First-principles data

Q: What does rev-vdW-DF2 give for the band of the symmetric Ge-O stretch of OH bonded to Ge (one mode per cell) at the reacting site before the step Ge-O-H* + Hf(NMe2)4 → Ge-O-Hf(NMe2)3* + HNMe2 (earlier: GeCl4 binds at O-H and loses Cl as HCl, then H2O replaces the grafted group's Cl with OH, releasing HCl (three times)) on Q³ α-cristobalite SiO2(101) surface (4.9 SiOH nm⁻²) (1.6 nm² per periodic cell) (remark: not checked against measurements; less sure, as it couples to atoms that were held)?
A: The infrared intensity (per cell, field normal to the surface) is 1.2 km/mol.